{"formula": "GaHf2N", "sg": "R-3m", "case": "-1.5% uniaxial strain along [11-20]", "xc": "DFT-r2SCAN", "atomic volume [A^3/atom]": 15.2}
{"formula": "GaCuSi2O6", "sg": "R3", "xc": "Hartree-Fock", "computed minimum vertical band gap [eV]": 13.09}
{"formula": "tetragonal MoO2", "xc": "AM05", "total magnetic moment per atom [Bohr magnetons per atom]": 0.62}
{"formula": "AlMn4Hf3", "sg": "R-3m", "xc": "v2-sregTM", "computed energy gap [eV]": 0.00}